We ran r²SCAN on Li5Ni2NbO8 (P2) and found that its cell volume per atom is 9 Å³ per atom.
When scandium nickel boride (ScNi2B2) (I4/mmm) is calculated with r2SCAN+rVV10, the Ni d-band mismatch vs. Pd (occupied states) is 0.44 eV.
When Lu2BiOF7 (Cm) is calculated with HSE, the calculated lowest direct bandgap is 6.66 eV and the volumetric mass density is 7.43 g/cm³.
We ran r2SCAN+U on vanadium tungsten oxide (VWO4) (I4_1md) and found that its cell volume per atom is 11 Å³ per atom.
We ran HSE on NaLiSiO3 (Cc) and found that its calculated lowest direct bandgap is 6.58 eV.
We ran r2SCAN+D4 on NH4PF4 (C2/m) and found that its formation energy is -1.6 eV/atom.
We ran HSE on barium copper aluminum sulfide (Ba2CuAlS4) (I-4) and found that its calculated band gap is 2.7 eV.
We ran r2SCAN+rVV10 on lead copper oxide (PbCuO2) (P4/nmm) and found that its volumetric mass density is 8.98 g/cm³, its signed distance to the hull of all other phases (positive above) is 142 meV per atom and its crystal binding energy relative to isolated atoms is 4.12 eV/atom.
We ran r2SCAN+U on NiSbF8 (C2/m) and found that its volumetric mass density is 4.33 g/cm³.
When cesium manganese fluoride (Cs7Mn2F11) (I4/mmm) is calculated with r2SCAN+U, the calculated lowest direct bandgap is 4.18 eV.
We ran r²SCAN on CeGa6 intermetallic (P4/nbm) and found that its max. atomic moment is 1.00 Bohr magnetons and its abs(P(EF)) is 0.0 %.
When lithium scandium chloride (Li3ScCl6) (C2/m) is calculated with r²SCAN, the cell volume per atom is 21 Å³ per atom.
We ran r²SCAN on tungsten manganese boride (WMn2B2) (Cmmm) and found that its formation energy is -0.3 eV/atom.
When Sc3Pb (Pm-3m) is calculated with GGA-PBE, the volumetric mass density is 5.96 g/cm³, the signed distance to the hull of all other phases (positive above) is 33 meV per atom, the crystal binding energy relative to isolated atoms is 4.11 eV/atom and the DOS at the Fermi level is 0.89 per eV per atom.
We ran r²SCAN on manganese chromium sulfide (MnCr5S8) (I-4m2) and found that its volumetric mass density is 3.72 g/cm³, its signed distance to the hull of all other phases (positive above) is 15 meV per atom and its crystal binding energy relative to isolated atoms is 4.21 eV/atom.
When platinum diarsenide (Pa-3) is calculated with r2SCAN+rVV10, the magnetization M is 0.0 Bohr magnetons per atom.